Crystal & Space group & Method & Result \\
\hline
Rb2MnMoN4 & C2 & DFT-r2SCAN & saturation magnetic polarisation J_s 0.081 T; P(E_F) 78 % \\
Ga₅Rh₆Mn & Cmmm & DFT-r2SCAN & saturation magnetic polarisation J_s 0.34 T; P(E_F) 11 % \\
PuUNa₂Se₄ & P2/m & r²SCAN+rVV10 & saturation magnetic polarisation J_s 0.44 T; P(E_F) 100 % \\
TiMnP & Pnma & DFT-r2SCAN & saturation magnetic polarisation J_s 0.61 T; P(E_F) -54 % \\
NaCl-type NpSb & - & r²SCAN+rVV10 & saturation magnetic polarisation J_s 0.74 T; P(E_F) 50 % \\
MnNbB & Pmma & DFT-r2SCAN & saturation magnetic polarisation J_s 0.38 T; P(E_F) -31 % \\
Zr₄C₂S & R3̄m & DFT-r2SCAN & saturation magnetic polarisation J_s 0.028 T; P(E_F) 74 % \\
PuCuTlS₃ & Cmcm & DFT-r2SCAN & saturation magnetic polarisation J_s 0.33 T \\